DFT results

Compound, Symmetry, System, Functional, Remark, Result
"InGaZnO₄ (amorphous, low density, 5.53 g/cm³)", -, "Zn atom (bonded to 4 O; 3.55 Å from the defect) at an O vacancy (charge +2; the missing O was bonded to 2 In, 1 Ga and 1 Zn; nearest metals Zn at 2.2 Å, In at 2.5 Å, In at 2.6 Å, Ga at 3.0 Å and Ga at 3.3 Å)", LAK on r²SCAN geometries, such values missed their lab check; a learned potential made the glass; includes a lasting rearrangement of the glass, quadrupole coupling C_Q of ⁶⁷Zn 20.5 MHz
amorphous In-Ga-Zn oxide (In:Ga:Zn = 5:1:3), -, "In atom (bonded to 6 O; 2.73 Å from the defect) at an O vacancy holding two H (charge +2; as one H on metal and a hydroxyl; the missing O was bonded to 3 In and 1 Zn; nearest metals In at 2.0 Å, In at 2.5 Å, In at 2.6 Å, Zn at 2.6 Å and In at 3.6 Å)", DFT (r2SCAN), "not checked against measurements; a learned potential made the glass; without the cell's charged background, about 0.2 eV higher per unit of positive charge; with the core hole its sign may differ", initial-state In 1s binding-energy shift (relative to its element's mean in the defect-free film) 0.09 eV; initial-state In 1s binding-energy shift (relative to the same atom without the defect) 0.30 eV
bare Ru(0001) surface relative to amorphous SiO₂ with 4.1 OH nm⁻², -, "initial uptake of RuO4 after the inhibitor butylamine (100 Pa; a full layer wherever it stays), gas-phase precursor at a pressure of 10 Pa", transition-state theory on r²SCAN+rVV10 (no better than guessing on published processes), "this method missed its lab check on sticking probabilities; first steps on ideal surfaces, not a film's selectivity; one patch of a glass that a learned potential made; the limits are for a further step that takes 1 s or no time; the slab has a lower form; this approach missed its lab check on selectivity; uptake on Ru(0001) may be too high", lower limit of log10 of the uptake rate on Ru(0001) over that on SiO2 (150 °C) 11.3; lower limit of log10 of the uptake rate on Ru(0001) over that on SiO2 (250 °C) 10.0; lower limit of log10 of the uptake rate on Ru(0001) over that on SiO2 (350 °C) 9.1; upper limit of log10 of the uptake rate on Ru(0001) over that on SiO2 (150 °C) 23.4; upper limit of log10 of the uptake rate on Ru(0001) over that on SiO2 (250 °C) 22.0; upper limit of log10 of the uptake rate on Ru(0001) over that on SiO2 (350 °C) 21.1
"second transition state in the aqueous cleavage of the Si-N bond of SiF-NH at a corner of the cage Si4(NH)6, whose other corners bear H (a cluster model of silicon nitride) by HF", -, "3 further explicit waters, etchant at 1 mol/L, associative path; at this point: Si-N breaks", B3LYP-D4/C-PCM, -, Si-N distance (bond to the leaving group) 2.479 Å; magnitude of the imaginary frequency 138 cm-1
α-quartz SiO2(0001) with 9.7 geminal silanols per nm², -, "etch step (*O)2SiF(OH) + HF(g) → (*O)SiF2(OH) + *OH (HF breaking the Si-O back bond), 1.44 nm² cell", r²SCAN+rVV10, this method missed its lab check on barriers, activation barrier (from the adsorbed state) 1.63 eV; transition-state energy (relative to the separated reactants) 1.06 eV; reverse barrier 1.19 eV
a-InGaZnO (In:Ga:Zn = 1:2:1), -, "O atom (bonded to 3 Ga and 1 Zn at 1.92 to 2.06 Å), quenched sample no. 1, free of defects", r²SCAN with semicore states, such values missed their lab check; a learned potential made the glass, quadrupole coupling C_Q of ¹⁷O 2.93 MHz
"polar orthorhombic ZrO₂ whose cation sites are 6.25% Y and 6.25% Ga, with 3.12% of the O sites vacant to compensate", -, "zero external stress, random alloy modelled by one Zr₂₈Y₂Ga₂O₆₂ SQS", DFT (r2SCAN), not checked against measurements; the polar phase is strongly distorted, Hill bulk modulus 194 GPa; Hill shear modulus 83 GPa
gaseous Rh(PF3)4, -, name: tetrakis(trifluorophosphine)rhodium, ωB97X-D3(BJ), -, Hirshfeld charge on the Rh atom -0.04 e; Hirshfeld charge on each trifluorophosphine ligand 0.02 e; Hirshfeld spin population on the Rh atom 0.47; Hirshfeld spin population on each trifluorophosphine ligand 0.14
the gas-phase ion-pair formation e⁻ + Ge(SiMe3)Cl3 → Ge(SiMe3)Cl2⁺ + Cl⁻ + e⁻, -, -, ωB97M-V//ωB97X-D3(BJ), not checked against measurements, thermochemical threshold energy at 0 K 7.22 eV
gas-phase reaction InFCl2 → InCl2 + F, -, -, ωB97M(2)//PBE0-D3(BJ), not checked against measurements, bond dissociation enthalpy at 298 K 439.1 kJ/mol
otherwise clean Si (001)-2×1 surface with +3.0% in-plane lattice strain, -, "reaction SiH2* → SiH* + H* (decomposition of an adsorbed fragment; the group's H moves to a surface Si atom that is bonded to its site) bridging neighbouring atoms of two dimers in one row (Si and Si), A = 2.51 nm² per surface cell", transition-state theory on RPBE//r²SCAN+rVV10, "r2SCAN+rVV10 missed its lab check on barriers; a bare dimer is flat rather than buckled in some state; a state with two lone dangling bonds may have a lower, spin-polarized form; on this stretched face a flat dimer may be lower; the reference surface isn't in its lowest form", "log10 of the rate constant of crossing the barrier in s⁻¹ (from the start of the path, 400 °C) 8.6; log10 of the rate constant of crossing the barrier in s⁻¹ (from the start of the path, 600 °C) 9.7; log10 of the rate constant of crossing the barrier in s⁻¹ (from the start of the path, 800 °C) 10.3; log10 of the rate constant of crossing the barrier in s⁻¹ (from the start of the path, 1000 °C) 10.8"
CHCHC adsorbed on Ir(111) precovered with 3.9 O per nm², -, 1.03 nm² cell, RPBE//rev-vdW-DF2, the same calculation in rev-vdW-DF2 missed its lab check on clean surfaces, formation energy (against CH4(g) and H2(g)) 4.53 eV; change in adsorption energy from the clean surface (positive if weaker) 0.51 eV
wurtzite aluminum nitride, -, "phosphorus replacing aluminum (P_Al), q = -2, P displaced from the lattice site after relaxation", DFT (PBEsol), -, on-site force constant of P (softest direction) 11.5 eV/Å²; on-site force constant of P (intermediate direction) 12.9 eV/Å²; on-site force constant of P (stiffest direction) 16.6 eV/Å²
bare molybdenum(110), -, "reaction Mo(cht)(CO)3 → Mo(cht)(CO)2* + CO* (Mo(cht)(CO)3 = tricarbonyl(cycloheptatriene)molybdenum) at a full inhibitor layer of bis(dimethylamino)dimethylsilane (bound by SiMe2(NMe2)2 → SiC6H17N2* + ½ H2; 2.0 per nm²), lateral cell area 1.54 nm², under 10 Pa of gas", transition-state theory on optB88-vdW//r²SCAN+rVV10, "not checked against measurements; from a constrained structure, not a true saddle; the inhibitors move aside, over an unknown barrier; the rate leaves out the wait in a deeper state, so may be far too fast; the top may be a constrained point on the way into the layer; with estimated vibrations", "log10 of the net rate per site in s⁻¹, ignoring competing reactions (150 °C) -5.7; log10 of the net rate per site in s⁻¹, ignoring competing reactions (250 °C) -5.3; log10 of the net rate per site in s⁻¹, ignoring competing reactions (350 °C) -5.0"
α-Al2O3, R-3c, "interstitial Cu, charge +2, spin 1/2, about Ci symmetry, nucleus: Al with 6 O at 1.81 to 2.07 Å, 2.83 Å from the atom with the most spin, mean of 2 alike", PBEsol on HSE06 geometries, the isotropic part lacks core polarization, isotropic ²⁷Al hyperfine coupling a -2.42 MHz; axial ²⁷Al hyperfine coupling b (A∥ = a + 2b) 0.60 MHz
amorphous In-Ga-Zn oxide (In:Ga:Zn = 2:1:2), -, "Zn atom (bonded to 4 O; 3.92 Å from the defect) at interstitial H (charge -1; as H on metal; nearest metals In at 1.9 Å, In at 2.0 Å, Zn at 3.1 Å, Zn at 3.2 Å and In at 3.3 Å)", DFT (r2SCAN), "not checked against measurements; a learned potential made the glass; the structure isn't a minimum in HSE06; usually not the lowest form at this charge; without the cell's charged background, about 0.2 eV higher per unit of positive charge; with the core hole its sign may differ", initial-state Zn 1s binding-energy shift (relative to its element's mean in the defect-free film) 0.12 eV; initial-state Zn 1s binding-energy shift (relative to the same atom without the defect) 0.11 eV
a-InGaZnO (In:Ga:Zn = 2:1:1), -, "O atom (bonded to 3 In and 1 Ga at 2.07 to 2.20 Å), quenched sample no. 6, free of defects", r²SCAN with semicore states, such values missed their lab check; a learned potential made the glass, quadrupole coupling C_Q of ¹⁷O 3.25 MHz
a 2-atom Ir cluster on W(110), -, lowest flat-lying form, r²SCAN+rVV10, -, shortest Ir-Ir distance within the cluster 2.83 Å; shortest distance to a surface W atom 2.43 Å; net Bader charge on the cluster -1.66 e; net Hirshfeld spin moment on the cluster 0.0 μB; adhesion energy against the free cluster frozen in this shape (positive if bound) 13.13 eV
the reaction MoO2(NH)* → MoO2* + NH* on Mo/N-terminated β-Mo2N(001), -, -, RPBE//rev-vdW-DF2, this method puts whole depositions too far uphill, reaction energy (each species adsorbed separately) -0.25 eV
gaseous CF3C≡CH, -, "name: 3,3,3-trifluoropropyne", binary-encounter-Bethe (BEB) theory on Hartree-Fock orbitals with an ωB97M-V threshold, not checked against measurements, total electron-impact ionization cross section at 100 eV 7.63 Å²; total electron-impact ionization cross section at 200 eV 6.79 Å²; total electron-impact ionization cross section at 500 eV 4.38 Å²; total electron-impact ionization cross section at 1000 eV 2.77 Å²
Co on Se's site in free-standing monolayer 2H-MoSe2, -, -, hybrid DFT (HSE06), -, most stable charge with Fermi level in mid gap 0.00 e; highest stable charge 1 e; lowest stable charge -1 e
Ga-Zn-O in the amorphous phase (Ga:Zn at. ratio 1:2), -, "Zn atom (bonded to 4 O; 3.37 Å from the defect) at interstitial H (charge -1; as H on metal; nearest metals Zn at 1.7 Å, Zn at 1.7 Å, Zn at 2.6 Å, Ga at 2.6 Å and Zn at 3.4 Å)", LAK on r²SCAN geometries, such values missed their lab check; a learned potential made the glass; usually not the lowest form at this charge, quadrupole coupling C_Q of ⁶⁷Zn 27.0 MHz
AlH(C5H7O2) at the Al/Rh-terminated RhAl (110) surface, -, acac: acetylacetonate, optB88-vdW//rev-vdW-DF2, the same calculation in rev-vdW-DF2 missed its lab check, "formation energy (against Al(s), CH4(g), H2O(g) and H2(g)) 1.23 eV"
interstitial C at the coincidence interface of B20 CoSi(001) with two sheets of graphene, -, "one solute in every 0.77 nm², 4:15 surface cells coincident, 15° twist, graphene lattice strained by 0.8% and -3%", r²SCAN+rVV10, "not checked against measurements; an idealized interface, with no sites tried inside the graphene; may not be fully relaxed; the host has moments that may be an artifact; the interface was relaxed in a higher electronic state", free-surface segregation energy from an interstitial site in bulk CoSi (negative if bound) (solute on the graphene fracture surface) 2.10 eV
gaseous GeMe(CF3)⁺, -, "doublet, cation of: methyl(trifluoromethyl)germanium", ωB97X-D3(BJ), -, Hirshfeld charge on the Ge atom 0.74 e; Hirshfeld charge on the methyl ligand 0.16 e; Hirshfeld charge on the trifluoromethyl ligand 0.10 e; Hirshfeld spin population on the Ge atom 0.63; Hirshfeld spin population on the methyl ligand 0.15; Hirshfeld spin population on the trifluoromethyl ligand 0.23
monolayer Bi2Se3 on a polar monolayer of α-In2Se3, -, "1×1 on 1×1 cells, the polar layer strained to fit, as the polar layer's dipole switches from away from Bi2Se3 to toward it", optB86b-vdW, not checked against measurements, change in energy 1.52 meV/Å²; change in the mean electrostatic potential at Bi2Se3's atoms relative to the polar layer's 0.996 V
amorphous HfO₂ surface with 6.7 F atoms per nm², -, "RuO4 adsorbed, A = 1.19 nm² per cell", optB88-vdW//r²SCAN+rVV10, not checked against measurements; one patch of a glass that a learned potential made; the slab has a lower form, molecular adsorption energy (negative if bound) -0.96 eV
argutite (germanium dioxide), -, "aluminum replacing germanium (Al_Ge), charge -1, atom: O with 2 Ge at 1.85 to 1.86 Å and 1 Al at 1.88 Å, 1.9 Å from the defect", DFT (r2SCAN), -, Bader charge of O (ground state) -1.39 e; change in the Bader charge of O (from the perfect crystal) -0.10 e
SiN on the Al/Sc-terminated (111) surface of Al₃Sc, -, -, optB88-vdW//rev-vdW-DF2, the same calculation in rev-vdW-DF2 missed its lab check, "formation energy (against NH3(g), SiH4(g) and H2(g)) -0.64 eV"
monoclinic zirconia, P2₁/c, "germanium-oxygen pair (Ge_Zr–Oᵢ), net charge +2, at the O lattice position having 3 Zr atoms 2.05 to 2.16 Å away", DFT (r2SCAN), such values missed their lab check, "initial-state O 1s binding-energy shift from the perfect crystal (one atom 3.0 Å from the defect's centre, the lower in value of 2 sorts there) 0.22 eV; initial-state O 1s binding-energy shift from the perfect crystal (one atom 3.0 Å from the defect's centre, the higher in value of 2 sorts there) 3.22 eV; initial-state O 1s binding-energy shift from the perfect crystal (one atom 3.1 Å from the defect's centre) 0.39 eV; initial-state O 1s binding-energy shift from the perfect crystal (one atom 3.2 Å from the defect's centre) 0.17 eV; initial-state O 1s binding-energy shift from the perfect crystal (one atom 3.7 Å from the defect's centre) 0.98 eV"
CO₂ on the (101̄5) surface of ruthenium precovered with 8.9 oxygen atoms per nm², -, in-plane cell area 1.35 nm², r²SCAN+rVV10//rev-vdW-DF2, the same calculation in rev-vdW-DF2 missed its lab check on clean surfaces; the search may have missed a lower arrangement of the layer, adsorption energy (negative if bound) -0.50 eV
"TiSi₂(001) (Strukturbericht C54, clean surface)", -, surface Ti atom (bonded to 8 Si; 0.1 Å below the surface's top heavy atom; one of 8 alike), PBEsol ΔSCF on r²SCAN+rVV10 geometries, "its lab check passed, but had no case like this; the thin slab distorts; the surface is metastable, as it has a lower form; its calibration, in a metal, may not carry over", "core-level Ti 2p3/2 binding energy (from the Fermi level, calibrated to one measured line) 453.72 eV"